Computed values

According to r2SCAN+rVV10, a surface Ge atom (bonded to O, Ge and 2 Si; 2.8 Å below the adsorbate-free surface's top heavy atom) beside reacted F2 (split into 2 × F (on Si)) on dimerized (100) face of Si0.5Ge0.5, each dimer carrying OH on its silicon atom and H on its germanium atom, with the OH groups zigzagging from side to side along the row (at a coverage of 0.82/nm²) (remark: one random arrangement of the alloy; other products may be lower) has a bond length Ge-O of 1.84 Å, a bond length Ge-Ge of 2.41 Å, a shortest bond length Ge-Si of 2.41 Å and a longest bond length Ge-Si of 2.47 Å.